DFT results

## Sn4TiO10 in P-1
r²SCAN+rVV10 results
G-modulus: 102 GPa
modulus of elasticity in tension: 264 GPa

## Ti4La4BaO15 in P3c1
r²SCAN results
G-modulus: 75 GPa
modulus of elasticity in tension: 193 GPa

## Ga2Fe8Ge in C2/m
r²SCAN results
G-modulus: 41 GPa
modulus of elasticity in tension: 112 GPa

## AuAgSe in C2/m
r²SCAN results
G-modulus: 14 GPa
modulus of elasticity in tension: 37 GPa